Calculations on CdZnAg₈Mg₂Li₄ [P2/m] with DFT-PBE yield an average bond length from Cd to its 8 closest atoms of 2.872 Å and an average bond length from Zn to its 8 closest atoms of 2.745 Å.